| Compound | Symmetry | Case | Functional | Mean distance from Si to 3 N neighbours (for the defect's Si) [Å] |
|---|---|---|---|---|
| wurtzite AlN | P63mc | Si on Al's site next to a vacancy of N, charge 0, C3v symmetry | RPBE at r2SCAN's lattice | 1.834 |